DFT results

hexagonal Sn<sub>2</sub>Pd<sub>6</sub>Ge (space group P-6, hexagonal) by r²SCAN → formation energy -0.5 eV per atom
orthorhombic Sn<sub>2</sub>SiO<sub>6</sub> (space group Pnma, orthorhombic) by r2SCAN+rVV10 → formation energy -2.1 eV per atom
monoclinic Cs<sub>10</sub>Ge<sub>4</sub>MoS<sub>16</sub> (space group Cm, monoclinic) by r²SCAN → volume 36 Å³ per atom
trigonal Bi<sub>2</sub>Sn<sub>5</sub>Ag<sub>3</sub> (space group P3m1, trigonal) by r2SCAN+rVV10 → volume 29 Å³ per atom
orthorhombic TiPt<sub>2</sub>Ge (space group Imm2, orthorhombic) by r²SCAN → formation energy -0.8 eV per atom
trigonal Al<sub>2</sub>Cr<sub>3</sub>Ge (space group P-3m1, trigonal) by r²SCAN → bulk modulus 88 GPa
hexagonal CrV<sub>2</sub>B<sub>6</sub> (space group P6/mmm, hexagonal) by r²SCAN → formation energy -0.6 eV per atom
triclinic MoMnF<sub>5</sub> (space group P1, triclinic) by r2SCAN+U → volume 15 Å³ per atom
monoclinic Ba<sub>3</sub>B<sub>19</sub>O<sub>7</sub> (space group C2, monoclinic) by r²SCAN → volume 10 Å³ per atom
trigonal V<sub>4</sub>HfO<sub>6</sub> (space group P-31m, trigonal) by r2SCAN+U → bulk modulus 174 GPa
monoclinic IrGd<sub>2</sub>O<sub>5</sub> (space group P2<sub>1</sub>, monoclinic) by r²SCAN → magnetic moment 0.0 μB per atom
rhombohedral Zn<sub>2</sub>TeSe (space group R3m, rhombohedral) by r2SCAN+rVV10 → magnetic moment 0.0 μB per atom
FeBe2 (space group Fd-3m), (311) surface by r²SCAN → work function 4.7 eV
La7LuCu6O21 (space group R-3) by r2SCAN+U → density 7.37 g/cm³, energy above competing phases 48 meV/atom
rhombohedral Ga<sub>2</sub>MgGeN<sub>4</sub> (space group R3m, rhombohedral) by r²SCAN → formation energy -0.5 eV per atom
cubic Ni<sub>8</sub>Ti<sub>5</sub>Sc<sub>3</sub> (space group Pm-3m, cubic), (1 1 1) slab, nonmagnetic calculation by r²SCAN → surface energy 1.8 J/m²